Computed values

At the DFT-LDA level, NaO3 (sodium ozonide) (Imm2) shows a density of states within about 0.2 eV of the Fermi level of 0.340 states/eV per atom and a mean Fermi velocity of 2.220 10⁵ m/s.
According to DFT (PBEsol), the (10-10) rhombohedral polonium surface (film 9.6 angstroms in thickness) has a work function of 4.6 eV.
According to r2SCAN meta-GGA, CoPt5Ni6 (Immm) has a density of states within about 0.4 eV of the Fermi level of 1.047 states/eV per atom, a spin polarisation near the Fermi level of -61.92 % and a largest spin moment on one atom of 2.136 μB.
At the r²SCAN+SOC level, the (11-20) surface of Ba3SnN (P63/mmc) (15.1 Å film) shows a theoretical band gap of 0.0 eV.
At the r2SCAN meta-GGA level, a neutral Pt vacancy (site 2 of 2) in Ti3Pt2NiSi3 (P3m1) (supercell size: 36 atoms) shows a theoretical widest gap near the Fermi level of 0.630 eV and a theoretical gap between filled and empty levels of 0.630 eV.
At the DFT (PBEsol) level, MgHgZnS3 (Imm2) (remark: without LO-TO splitting) shows a highest zone-center phonon of 360 cm-1.
At the AM05 level, βII-lithium manganese orthosilicate shows a largest spin moment on one atom of 3.916 μB.
At the optB88-vdW level, Li6Sn2SiF18 (P3) shows an electron effective mass of 0.96 m_e.
According to HSE06 hybrid DFT, the (010) Hf4NbC2N3 surface (Cm) (film 6.8 angstroms in thickness) (remark: doubtful) has a density of states within about 0.2 eV of the Fermi level of 0.226 states/eV per atom.
At the DFT-LDA level, TiTaN (P3m1) shows a density of states within about 0.4 eV of the Fermi level of 0.355 states/eV per atom.
Experiment gives bulk AgBr (rock-salt, Fm-3m) a band gap of 2.7 eV. According to DFT (PBEsol), the (110) surface of rock-salt AgBr (Fm-3m) (14.0 Å film) has a theoretical band gap of 0.6 eV.
At the PBEsol+DMFT level, Fe substituting for Ge in β-molybdenum digermanide (1/18 substitution) shows a largest lasting moment of a d shell in the paramagnet of 2.677 μB and a largest instantaneous moment of a d shell of 2.858 μB.
At the HSE06 hybrid DFT level, a neutral S vacancy (next to 1 Cd, 2 Hg and 1 Zn) in CdHgZn2S4 (Pm) (32-atom cell) shows a mean outward shift of the defect site's first shell of neighbours of -0.302 Å and a largest shift of a host atom of 0.695 Å.
According to r2SCAN meta-GGA, AgAlSnSe4 (Imma) has a formation energy of -0.6 eV/atom.
At the WC level, the (100) AgIn2AsSe2 surface (I-4m2) (film 6.4 angstroms in thickness) (remark: doubtful: it includes the strain energy of another functional's geometry) shows a surface energy of 0.5 J/m2.
At the r2SCAN meta-GGA level, PdNi3 (R-3m) shows a density of states within about 0.2 eV of the Fermi level of 1.174 states/eV per atom, a mean Fermi velocity of 3.144 10⁵ m/s, a spin polarisation near the Fermi level of -73.19 %, a shear modulus (Hill average) of 86.93 GPa, a Young's modulus (Hill average) of 228.3 GPa and an elastic constant C11 of 338.1 GPa.
According to r²SCAN-L, a (010) surface slab of TiCoAl4 (film thickness ~10 Å, plane indexed on the ordered lattice, Pt replacing the outermost Al atoms) has a theoretical band gap of 0.0 eV.
At the PBEsol+SOC level, Mg2CoWO6 (R3) shows a largest spin moment on one atom of 2.516 μB and a largest orbital moment on one atom, in size of 0.171 μB.
According to HSE06 hybrid DFT, the (001) Mg5In2Sn2 surface (C2/m) (film 18.5 angstroms in thickness) (remark: doubtful: it includes the strain energy of another functional's geometry) has a surface energy of 0.6 J/m2.
At the DFT (PBEsol) level, La substituting for Sr in SrCuBi (P4/nmm) (1 in 8) shows a density of states within about 0.4 eV of the Fermi level of 0.235 states/eV per atom.
At the HSE06 hybrid DFT level, Y8Ti (I4/mmm) (remark: doubtful: it includes the strain energy of another functional's geometry) shows a formation energy of 0.2 eV/atom.
According to r2SCAN meta-GGA, Zn substituting for Ga (site 1 of 2) in AgCuGa2Se2Te2 (C2) (25% Zn doping) has a theoretical widest gap near the Fermi level of 0.513 eV and a theoretical gap between filled and empty levels of 0.000 eV.
At the PET-OMat-S (machine-learned potential) level, HfTaNb4N6 (P-6m2) shows an elastic constant C44 of 156.8 GPa and a Poisson's ratio (Hill average) of 0.278.
According to rev-vdW-DF2, a (110) film of Ti3WIr2 (about 9 Å thick ({110} on the underlying cubic axes), with Ni for the outermost Ir) has a work function of 4.3 eV.
According to DFT (PBEsol), neutral H in an interstitial position in FeNi2 (P-62m) (supercell size: 27 atoms) has a density of states within about 0.4 eV of the Fermi level of 0.955 states/eV per atom, a spin polarisation near the Fermi level of -38.13 %, a net spin moment of the cell of 33.98 μB and a largest spin moment on one atom of 2.666 μB.
At the r2SCAN meta-GGA level, InSn2Te3 (P-3m1) shows a formation energy of -0.3 eV/atom.
At the r2SCAN meta-GGA level, Sr2AsCl (R-3m) shows a hole mass (harmonic mean over directions) of 0.713 m_e.
At the DFT (PBEsol) level, I substituting for Se in a sheet of VSe2 (vanadium diselenide) (12.5% I doping) shows a density of states within about 0.4 eV of the Fermi level of 0.517 states/eV per atom, a spin polarisation near the Fermi level of -32.02 %, a net spin moment of the cell of 2.945 μB and a largest spin moment on one atom of 0.681 μB.
At the DFT (PBEsol) level, the (10-10) surface of IrCo4Pt (P-3m1) (6.8 Å film) shows a density of states within about 0.2 eV of the Fermi level of 1.262 states/eV per atom, a spin polarisation near the Fermi level of -46.86 % and a largest spin moment on one atom of 1.967 μB.
At the DFT (PBEsol) level, Cr substituting for Bi in rhombohedral perovskite BiAlO3 (1/8 substitution) shows a substitution energy of 0.0 eV.
At the DFT (PBEsol) level, In2Ga2BAs5 (Cm) shows a lowest optical phonon at the zone centre (negative if imaginary) of 43.17 cm⁻¹.
At the SCAN+rVV10 level, RbScO2 (I-42d) shows an electron effective mass of 0.45 m_e.